DFT results

Q: What does SevenNet-0 (machine-learned potential) give for Sr₃Ta₂O₈ (space group No. 166)?
A: The formation energy per atom is -3.00 eV per atom.

Q: What does PET-MAD-S 1.6 (machine-learned potential) give for SrAlGaGe₂ (space group No. 119) (remark: doubtful: it relaxed to a cell whose proportions differ from the given one's by over 8%)?
A: The formation energy per atom is -0.38 eV per atom.